Compound; System; Method; Remark; ΔEa,app (covered − clean), with gas-phase reference states [eV]
*MoBr₄ → *MoBr₃ + *Br on Mo(110) predosed with nitrogen to 8.0 atoms nm⁻²; in-plane cell area 1.12 nm²; RPBE//rev-vdW-DF2; "the saddle has no imaginary mode on a rigid slab; the layer rearranges into a higher form than its reference, and a lower one may exist; the clean surface's value is doubtful"; 3.58